formula & space group & theory & computed band gap [eV] \\
\hline
Tl2ZrSe3 & P2_1/m & HSEsol & 0.8 \\